Compound	Space group	Functional	Result
CuPt3Ni12	P4/mmm, No. 123	r²SCAN	Bader volume averaged over Ni sites 10.4 Å3; Bader volume averaged over Pt sites 16.5 Å3; Bader volume averaged over Cu sites 10.7 Å3
NbRu3P2	Pmc21	r²SCAN	Bader volume averaged over Nb sites 12.7 Å3; Bader volume averaged over Ru sites 14.5 Å3; Bader volume averaged over P sites 12.9 Å3
PaTe2Cl2	C2/m, No. 12	r²SCAN+rVV10	Bader volume averaged over Pa sites 20.1 Å3; Bader volume averaged over Te sites 36.9 Å3; Bader volume averaged over Cl sites 29.2 Å3
Sn12YSr3	P4/mmm, No. 123	r²SCAN	Bader volume averaged over Sr sites 18.7 Å3; Bader volume averaged over Y sites 17.5 Å3; Bader volume averaged over Sn sites 30.9 Å3
Ga4Cu9Sr	I4/mcm, No. 140	r²SCAN	Bader volume averaged over Sr sites 18.2 Å3; Bader volume averaged over Cu sites 13.6 Å3; Bader volume averaged over Ga sites 15.2 Å3
ZnNi4Y	F-43m, No. 216	r²SCAN	Bader volume averaged over Y sites 13.3 Å3; Bader volume averaged over Ni sites 13.2 Å3; Bader volume averaged over Zn sites 14.1 Å3
ordered Hf2.5Ti2.5Ge3	Amm2, No. 38	r²SCAN	Bader volume averaged over Hf sites 16.9 Å3; Bader volume averaged over Ti sites 11.4 Å3; Bader volume averaged over Ge sites 22.7 Å3
UInRbCl6	P-31c, No. 163	r²SCAN+U	Bader volume averaged over Rb sites 29.8 Å3; Bader volume averaged over In sites 32.4 Å3; Bader volume averaged over U sites 19.1 Å3; Bader volume averaged over Cl sites 36.6 Å3
Cu2ZnB2O6	P21/c	r²SCAN+U	Bader volume averaged over Cu sites 9.9 Å3; Bader volume averaged over Zn sites 9.2 Å3; Bader volume averaged over B sites 1.5 Å3; Bader volume averaged over O sites 13.1 Å3
GaZnHf	Imma, No. 74	r²SCAN	Bader volume averaged over Hf sites 16.6 Å3; Bader volume averaged over Zn sites 15.1 Å3; Bader volume averaged over Ga sites 17.1 Å3
Al6Ag6Y	Immm, No. 71	r²SCAN	Bader volume averaged over Y sites 17.0 Å3; Bader volume averaged over Ag sites 20.9 Å3; Bader volume averaged over Al sites 14.5 Å3
Pu2FrCl6	C2/m, No. 12	r²SCAN+U	Bader volume averaged over Fr sites 45.8 Å3; Bader volume averaged over Pu sites 22.5 Å3; Bader volume averaged over Cl sites 36.4 Å3
Sn3Sb2Te	Fddd, No. 70	r²SCAN+rVV10	Bader volume averaged over Sn sites 25.4 Å3; Bader volume averaged over Sb sites 32.0 Å3; Bader volume averaged over Te sites 34.9 Å3
InZrCu2	P63/mmc, No. 194	r²SCAN	Bader volume averaged over Cu sites 15.7 Å3; Bader volume averaged over Zr sites 15.1 Å3; Bader volume averaged over In sites 20.3 Å3
Mg2IrGe	P63/mmc	r²SCAN	Bader volume averaged over Mg sites 6.3 Å3; Bader volume averaged over Ir sites 35.9 Å3; Bader volume averaged over Ge sites 20.6 Å3
TcPb2F8	C2/m, No. 12	r²SCAN	Bader volume averaged over Pb sites 21.3 Å3; Bader volume averaged over Tc sites 10.5 Å3; Bader volume averaged over F sites 15.6 Å3
TlLiCsCl3	P21/m, No. 11	r²SCAN+rVV10	Bader volume averaged over Cs sites 37.4 Å3; Bader volume averaged over Li sites 3.7 Å3; Bader volume averaged over Tl sites 32.9 Å3; Bader volume averaged over Cl sites 35.4 Å3
C10H12O3	P-1, No. 2	r²SCAN+rVV10	Bader volume averaged over C sites 9.2 Å3; Bader volume averaged over H sites 6.0 Å3; Bader volume averaged over O sites 14.8 Å3
RhAuZn	P63/mmc	r²SCAN	Bader volume averaged over Rh sites 16.2 Å3; Bader volume averaged over Au sites 17.6 Å3; Bader volume averaged over Zn sites 10.9 Å3
AgNi4La2P3	P-4m2, No. 115	r²SCAN	Bader volume averaged over La sites 19.5 Å3; Bader volume averaged over Ni sites 12.6 Å3; Bader volume averaged over Ag sites 16.8 Å3; Bader volume averaged over P sites 18.0 Å3
ThCe2Si6	P6/mmm, No. 191	r²SCAN	Bader volume averaged over Ce sites 20.6 Å3; Bader volume averaged over Th sites 22.7 Å3; Bader volume averaged over Si sites 19.6 Å3
V3Ni4Pt4	Immm	r²SCAN	Bader volume averaged over V sites 9.2 Å3; Bader volume averaged over Ni sites 11.1 Å3; Bader volume averaged over Pt sites 17.5 Å3
ScMn3Rh4	Im-3m	r²SCAN	Bader volume averaged over Sc sites 9.2 Å3; Bader volume averaged over Mn sites 10.9 Å3; Bader volume averaged over Rh sites 18.5 Å3
LaCaN	P3m1, No. 156	r²SCAN+rVV10	Bader volume averaged over Ca sites 22.7 Å3; Bader volume averaged over La sites 29.0 Å3; Bader volume averaged over N sites 21.5 Å3